Calculated properties

GGA-PBE run on bcc Fe [Im-3m], (001) surface, 11.2 Å film finished: net magnetic moment μ = 2.34 μB/atom
GGA-PBEsol run on monoclinic HfTi₂Nb₃N₆ [C2/m] finished: calculated energy band gap = 0.00 eV
SCAN run on rhombohedral Ru₂CoNiAl₄ [R3̄m], neutral aluminum-on-cobalt antisite, 32-atom supercell finished: DOS within ~0.4 eV of EF = 0.288 states/eV per atom
GGA-PBE run on tetragonal bismuth oxyselenide (Bi₂O₂Se) [I4/mmm], (100)-oriented surface, film thickness 7.9 Å finished: ⟨dNN⟩ = 2.323 Å, film thickness t from the outermost nuclear positions = 6.217 Å, shortest interatomic contact = 2.113 Å
r2SCAN meta-GGA run on tetragonal SrCaPBr (110) [P4/mmm], film thickness 12.3 Å finished: calculated minimum direct band gap = 0.789 eV
revPBE+D3(BJ) run on hexagonal InC (0001) [P6₃/mmc], film thickness 12.5 Å (remark: doubtful: it includes the strain energy of another functional's geometry) finished: surface energy σ = 0.68 J m⁻²
GGA-PBEsol run on WSiC2 [P3m1] finished: unit-cell parameter a = 3.090 Å, unit-cell edge length c = 11.08 Å
GGA-PBEsol run on monoclinic La₂SO₆ (001) [C2/c], film thickness 4.0 Å finished: calculated energy band gap = 4.18 eV; vs measured: bulk La2SO6 (monoclinic, C2/c): band gap 5.3 eV